Calculations on an O vacancy near the interface of amorphous HfO2 on amorphous In3GaZn2O8 (6.4 Å into the amorphous In3GaZn2O8 from interface 1, at a site bonded to 1 Ga + 2 In + 1 Zn) with r2SCAN (remark: one site in one model; shallow levels aren't counted; a lower structure may be missing) yield a stable charge across the gap of amorphous In3GaZn2O8 of 2 e.
Calculations on oxygen vacancy (V_O) close to the interface between amorphous Al2O3 and amorphous In3GaZn2O8 (1.3 Å into the amorphous Al2O3 from interface 1) with TASK (remark: one site in one model; shallow levels aren't counted; a nearby site is lower; a lower state of another sort isn't counted; a lower structure may be missing) yield a stable charge across the gap of amorphous In3GaZn2O8 of 2 e.